Computed values

| crystal | symmetry | case | theory | remark | result |
|---|---|---|---|---|---|
| Al<sub>4</sub>P<sub>2</sub>AsSb | P1 | - | DFT-PBE | - | calculated maximum gap around the Fermi energy 0.806 eV; calculated energy separation between the highest filled and lowest empty states 0.806 eV |
| PtTiSe<sub>2</sub>Te<sub>2</sub> | Pm | neutral V<sub>Se</sub> (next to 1 Pt and 2 Ti), 24-atom cell, chemical potentials of the pure elements | MACE-MPA-0 (machine-learned potential) | doubtful: it includes the strain energy of another functional's geometry | formation energy E<sub>f</sub> 1.73 eV |
| ZnCdMg<sub>2</sub>O<sub>4</sub> | Cm | La<sub>Mg</sub> (site 2 of 2), 1/8 substitution | SevenNet-0 (machine-learned potential) | - | energy of substitution -0.63 eV |
| Ru<sub>3</sub>AlZr<sub>2</sub> | P-3m1 | - | MACE-MPA-0 (machine-learned potential) | - | bulk modulus B<sub>0</sub> 199 GPa |
| ZnMgO<sub>2</sub> | R-3m | neutral Mg<sub>Zn</sub>, 28-atom simulation cell | DFT-PBEsol | - | average nearest-neighbor outward relaxation at the defect site -0.022 angstrom; maximum host-atom displacement 0.023 angstrom |
| Ge3Si3C2 | R3m | - | DFT-PBEsol | - | electronic DOS in a window of about ±0.4 eV centered on the Fermi energy 0.185 states/eV per atom |
| Al<sub>6</sub>TaTi | C2/m | - | DFT-PBEsol | - | volume per atom 15.6 Å^3/atom |
| CdCl2 | R-3m | sheet, 2 layers | DFT-r2SCAN | - | electron affinity χ 4.00 eV |
| TaCu<sub>3</sub>Se<sub>3</sub>S | R3m | - | DFT-r2SCAN | - | formation energy per atom -0.64 eV atom⁻¹ |
| AlCrTaC | P-3m1 | - | PET-OMat-S (machine-learned potential) | - | formation energy per atom -0.34 eV atom⁻¹ |
| WSeS | P-3m1 | neutral V<sub>S</sub> (site 1 of 2), 36-atom cell, chemical potentials of the pure elements | PBE+D3(BJ) | - | formation energy E<sub>f</sub> 3.68 eV |
| BiSbTe3 | Cm | - | SevenNet-0+D3(BJ) (machine-learned potential) | - | formation energy per atom -0.20 eV atom⁻¹ |
| ScAuGe | P4/nmm | (100) surface, 11.9 Å film | PET-OMAD-S (machine-learned potential) | - | surface formation energy 0.90 J/m² |
| K2PtF6 | P-3m1 | O substituting for F, 5.56% O | rVV10 | - | net spin magnetic moment per cell 1.004 μ_B; max. atomic spin moment m<sub>s</sub> 0.519 μ_B |
| tetrataenite (FeNi) | - | neutral V<sub>Fe</sub>, 32-atom simulation cell | DFT-PBEsol | - | electronic DOS in a window of about ±0.4 eV centered on the Fermi energy 0.857 states/eV per atom; spin polarisation near the Fermi level -31.81 %; net spin magnetic moment per cell 48.47 μ_B; max. atomic spin moment m<sub>s</sub> 2.705 μ_B |
| Al<sub>2</sub>CoO<sub>4</sub> spinel | - | Mn<sub>Co</sub>, 1/4 substitution | vdW-DF | - | net spin magnetic moment per cell 2 μ_B; max. atomic spin moment m<sub>s</sub> 4.464 μ_B |
| Al<sub>2</sub>CS | P3m1 | Ga<sub>Al</sub> (4-fold site), 1/18 substitution | DFT-PBEsol | - | energy of substitution 0.85 eV |
| Ti<sub>4</sub>SSe<sub>7</sub> | Pm | As<sub>Se</sub> (site 7 of 7), 1/28 substitution | PBE+D3(BJ) | - | unit-cell edge length a 5.980 angstrom; lattice parameter b 3.450 angstrom; lattice constant c 12.17 angstrom; mean distance between the dopant and its 3 nearest neighbours 2.533 angstrom; ΔV<sub>atom</sub>/V<sub>atom</sub> 0.622 % |
| Ge<sub>5</sub>Si<sub>11</sub> | Pm | Ga<sub>Ge</sub> (site 3 of 5), 1/10 substitution | DFT-PBEsol | - | energy of substitution 0.39 eV |
| Sn<sub>3</sub>SSe<sub>5</sub> | - | two-dimensional crystal | r²SCAN+SOC | - | harmonic mean of the directional hole effective masses 0.445 m_0 |
| AlGa<sub>7</sub>P<sub>3</sub>As<sub>5</sub> | Pm | - | DFT-PBEsol | - | unit-cell edge length a 6.831 angstrom; lattice parameter b 3.946 angstrom; lattice constant c 13.08 angstrom; lattice angle β of the conventional cell 100.1 deg |
| Ru | - | (0001) surface slab, ~11 Å thick | optB88-vdW | - | E<sub>vac</sub> − E<sub>F</sub> 5.19 eV |
| RhRu<sub>3</sub> | Cmcm | (001) facet, 6.5 Å slab | DFT (LDA) | doubtful: it includes the strain energy of another functional's geometry | surface formation energy 3.05 J/m² |
| Zn<sub>2</sub>MgSe<sub>3</sub> | P3m1 | - | DFT-r2SCAN | - | unit-cell edge length a 4.068 angstrom; lattice constant c 9.996 angstrom |
| hexagonal close-packed Lu | - | (0001) facet, 5.5 Å slab | DFT-PBE | - | electronic DOS in a window of about ±0.2 eV centered on the Fermi energy 2.782 states/eV per atom |
| Mg<sub>3</sub>CaF<sub>8</sub> | Pm-3m | - | MACE-MPA-0 (machine-learned potential) | - | largest normal-mode wavenumber at the simulation cell's Brillouin-zone center 465.3 cm⁻¹ |
| stishovite (SiO<sub>2</sub>) | - | F<sub>O</sub>, x_F = 25% | PBEsol0 | doubtful | net spin magnetic moment per cell 0.167 μ_B; max. atomic spin moment m<sub>s</sub> 0.046 μ_B |
| HfTa2C3 | Immm | (001) surface, 14.4 Å film | DFT-PBE | - | average distance from each atom to its closest neighbor 2.222 angstrom; film thickness (nucleus to nucleus) 12.90 angstrom; minimum nearest-neighbour distance 2.119 angstrom |
| InPdLu | P31m | neutral Pd<sub>Lu</sub>, 27-atom cell, chemical potentials of the pure elements | DFT-r2SCAN | - | formation energy E<sub>f</sub> 1.64 eV |
| CsRbKScH6 | F-43m | - | revTPSS | doubtful: it includes the strain energy of another functional's geometry | energy relative to the composition-weighted average of Rb<sub>2</sub>KScH<sub>6</sub> and Cs<sub>2</sub>KScH<sub>6</sub> in their Fm-3m forms 1.044 meV/atom |
| SrAs<sub>2</sub>O<sub>6</sub> | P-31m | (11-20) facet, 4.9 Å slab | DFT-PBE | - | calculated direct gap E<sub>g</sub>,dir 3.061 eV |
| NbHf<sub>5</sub>N<sub>6</sub> | C2/m | - | SevenNet-0 (machine-learned potential) | - | formation energy per atom -1.67 eV atom⁻¹ |